Simulation summary

## BaAgNiP2 (I-4m2), (100) surface, 8.2 Å film
LDA results
work function: 4.12 eV

## Sc3Al(111) slab (Pm-3m), 5.1 Å slab
LDA results
work function: 3.92 eV

## alpha-Zr(11-20) slab, 8.1 Å slab
r2SCAN results
work function: 3.07 eV
lab value: Zr (P63/mmc): work function 4.05 eV (thermionic)

## WSiGe(0001) slab (P3_212), 6.7 Å slab
PBEsol results
work function: 4.43 eV